Computed values

* intermetallic Zr2RhAl3 (R-3m): r2SCAN CIE 1976 lightness 79, CIELAB a* 2, CIELAB b* (+ yellow, − blue) 7, chroma in the CIE L*a*b* colour space 7
* Cr2RuN (R3m): r2SCAN CIE 1976 lightness 83, CIELAB a* 0.00, CIELAB b* (+ yellow, − blue) 2, chroma in the CIE L*a*b* colour space 2
* intermetallic Ba2PdGa3Al4 (P-4m2): r2SCAN CIE 1976 lightness 81, CIELAB a* -1, CIELAB b* (+ yellow, − blue) 1, chroma in the CIE L*a*b* colour space 1
* SrAlGe3 (I4mm): r2SCAN CIE 1976 lightness 78, CIELAB a* -5, CIELAB b* (+ yellow, − blue) -2, chroma in the CIE L*a*b* colour space 6
* intermetallic La2RhSn4 (Amm2): r2SCAN CIE 1976 lightness 74, CIELAB a* 3, CIELAB b* (+ yellow, − blue) 2, chroma in the CIE L*a*b* colour space 3
* SrRhSi2 (P21/m): r2SCAN CIE 1976 lightness 73, CIELAB a* 2, CIELAB b* (+ yellow, − blue) 4, chroma in the CIE L*a*b* colour space 4
* Ag7ZnAl4 (C2/m): r2SCAN CIE 1976 lightness 85, CIELAB a* 0.00, CIELAB b* (+ yellow, − blue) 2, chroma in the CIE L*a*b* colour space 2
* intermetallic TiNb2Sn (P4_2/mmc): r2SCAN CIE 1976 lightness 79, CIELAB a* 2, CIELAB b* (+ yellow, − blue) 2, chroma in the CIE L*a*b* colour space 3
* ZrTi2N4 (zirconium titanium nitride) (Cmcm): r2SCAN CIE 1976 lightness 67, CIELAB a* -1, CIELAB b* (+ yellow, − blue) -7, chroma in the CIE L*a*b* colour space 7
* intermetallic Ba2Zn2Bi3 (Cmcm): r2SCAN+rVV10 CIE 1976 lightness 76, CIELAB a* 1, CIELAB b* (+ yellow, − blue) 1, chroma in the CIE L*a*b* colour space 1
* intermetallic ScTi3Rh4 (P4/mmm): r2SCAN CIE 1976 lightness 72, CIELAB a* 4, CIELAB b* (+ yellow, − blue) -2, chroma in the CIE L*a*b* colour space 5
* Pd4SnTe5 (palladium tin telluride) (C2/m): r2SCAN+rVV10 CIE 1976 lightness 82, CIELAB a* -1, CIELAB b* (+ yellow, − blue) 3, chroma in the CIE L*a*b* colour space 3
* intermetallic La2Au2Ga3 (C2/m): r2SCAN CIE 1976 lightness 81, CIELAB a* -2, CIELAB b* (+ yellow, − blue) 5, chroma in the CIE L*a*b* colour space 6
* Cr2NiRh2 (C2/m): r2SCAN CIE 1976 lightness 87, CIELAB a* 0.00, CIELAB b* (+ yellow, − blue) 2, chroma in the CIE L*a*b* colour space 2
* Fe2NbAl (P4/mmm): r2SCAN CIE 1976 lightness 80, CIELAB a* 1, CIELAB b* (+ yellow, − blue) 1, chroma in the CIE L*a*b* colour space 1
* intermetallic MgPdGa (Pnma): r2SCAN CIE 1976 lightness 84, CIELAB a* -2, CIELAB b* (+ yellow, − blue) 16, chroma in the CIE L*a*b* colour space 16
* Zr4Ru2Rh (R-3m): r2SCAN CIE 1976 lightness 75, CIELAB a* 5, CIELAB b* (+ yellow, − blue) 0.00, chroma in the CIE L*a*b* colour space 5
* Sc3CO2 (Immm): r2SCAN CIE 1976 lightness 46, CIELAB a* -15, CIELAB b* (+ yellow, − blue) -13, chroma in the CIE L*a*b* colour space 19
* Sr2N (strontium nitride) (R-3m): r2SCAN+rVV10 CIE 1976 lightness 54, CIELAB a* 2, CIELAB b* (+ yellow, − blue) -9, chroma in the CIE L*a*b* colour space 9
* intermetallic Pd3Pt3Sn2 (Pmmm): r2SCAN CIE 1976 lightness 84, CIELAB a* 1, CIELAB b* (+ yellow, − blue) 2, chroma in the CIE L*a*b* colour space 2
* intermetallic VMnIr6 (P4/mmm): r2SCAN CIE 1976 lightness 86, CIELAB a* 0.00, CIELAB b* (+ yellow, − blue) -1, chroma in the CIE L*a*b* colour space 1
* Cs2RbPa2O7 (cesium rubidium protactinium oxide) (I4/mmm): r2SCAN CIE 1976 lightness 34, CIELAB a* 3, CIELAB b* (+ yellow, − blue) 2, chroma in the CIE L*a*b* colour space 4
* La2ZnAs4 (I-4m2): r2SCAN CIE 1976 lightness 66, CIELAB a* 3, CIELAB b* (+ yellow, − blue) -4, chroma in the CIE L*a*b* colour space 5
* intermetallic Ce3Ru4Al12 (P6_3/mmc): r2SCAN CIE 1976 lightness 76, CIELAB a* -1, CIELAB b* (+ yellow, − blue) 3, chroma in the CIE L*a*b* colour space 3